DFT results

h-BN (P63/mmc), Si dopant on a B site paired with a C dopant on a N site, at the measured lattice, charge 0, atom: B with 2 N at 1.44 to 1.47 Å and 1 C at 1.47 Å, 1.5 Å from the defect by r2SCAN -> Bader charge of B (ground state) 2.13 e, change in the Bader charge of B (from the perfect crystal) -0.09 e
bare β-Si3N4(0001), B atom (bonded to 4 H and B; 1.8 Å above the adsorbate-free surface's top heavy atom) of intact adsorbed B2H6, coverage 0.67 per nm² by r2SCAN on r2SCAN+rVV10 geometries (remark: the surface is metastable, as it has a lower form; at best metastable, as a reacted form is lower) -> Bader charge of B (ground state) 1.84 e, Bader charge of B (with the core hole, counting its charge) -0.04 e, adsorbate's gain of Bader electrons with the core hole (which overstates the charge transfer) 0.28